Computed values

1. reaction of CuCl with CH₃CH₂OH to form Cu(CH₃CH₂O) and HCl in the gas phase: ωB97X-D3(BJ) Cu-O distance (new bond in the first product) 1.80 Å, Cu-O Mayer bond order (new bond in the first product) 0.84, Hirshfeld charge on the Cu in the first product 0.42 e, H-Cl distance (new bond in the second product) 1.28 Å, H-Cl Mayer bond order (new bond in the second product) 0.99